Formula  System  Functional  Remark  Δφ$_{Bn}$ on switching P from pointing toward the electrode to pointing away from it [eV]
capacitor stack at 0 V (film: wurtzite Al$_{0.67}$Sc$_{0.33}$N (0001), both electrodes: Ru (0001))  8 cation planes thick, ordered alloy with zigzag chains of the rarer cation, hcp Ru strained to fit the film, abrupt single-domain model, with 2/3 N added for each outermost cation at its top interface, at the bottom electrode  PBEsol with a finer k-mesh on r2SCAN+rVV10 geometries  the same calculation in r2SCAN+rVV10 missed its lab check; includes any change in the interface's bonding  -0.16
short-circuited W(110)/Hf$_{0.5}$Zr$_{0.5}$O$_2$(001)/W(110) capacitor with a polar Pca2_1 film  8 cation planes thick, ordered alloy, bcc W strained to fit the film, abrupt single-domain model, polarization counted from cubic fluorite, with 1 O added for each outermost cation at its top interface, at the bottom electrode  PBEsol with a finer k-mesh on r2SCAN+rVV10 geometries  the same calculation in r2SCAN+rVV10 missed its lab check; includes any change in the interface's bonding  -0.50